When GeSiO4 (Cmmm) (+3% uniaxial strain along [100]) is calculated with r2SCAN, the harmonic mean of the directional hole effective masses is 1.323 m_0, the strain energy Es is 10.96 meV/atom and the stress along the uniaxial loading direction (positive for tension) is 13.80 GPa. When Nb3Ti2HfN6 (C2/m) (under uniaxial strain of +2% in the [001] direction) is calculated with r2SCAN, the density of states within about 0.4 eV of the Fermi energy is 0.414 states/eV per atom.